First-principles data

crystal	space group	functional	remark	energy of mixing from ZnInGa and ZnCdGa in the P4/nmm structure [meV/atom]
Zn2CdInGa2	P4mm	r2SCAN	doubtful	4.260